Computed values

crystal; space group; case; functional; remark; result
Ba2LaRuO6; P-1; Lu substituting for Ba, 1 in 6; HISS; not the ground state; "calculated energy gap between occupied and unoccupied states 0.870 eV; total spin moment ms of the cell 8 Bohr magnetons"
Mg3NiIn3Ge2; P31m, #157; V_In^{0} defect, 27-atom supercell; GAM; -; density of electronic states g(E) within roughly 0.4 eV on either side of the Fermi level 0.383 states/eV per atom